When the neutral Mg vacancy (VMg) in trigonal magnesium cadmium mercury selenide (MgCdHgSe<sub>3</sub>) (P3m1) (24-atom cell, from the pure elements) is calculated with PET-OMat-S (machine-learned potential), the defect formation energy is 4.47 eV. We ran GGA-PBE on the neutral v_Cr defect in lanthanum chromium oxide (LaCrO3) (R-3c) (30-atom supercell, elemental reference states) and found that its defect formation energy is 3.92 eV.